Computed values

formula; symmetry; case; method; remark; result
SrPd2Bi; R-3m; neutral Pd interstitial, 32-atom cell, from the pure elements; DFT (PBEsol); -; formation energy -0.27 eV
Cu2SnSSe2; Cmc2_1; -; DFT (PBEsol); without LO-TO splitting; highest zone-center phonon frequency 286 cm⁻¹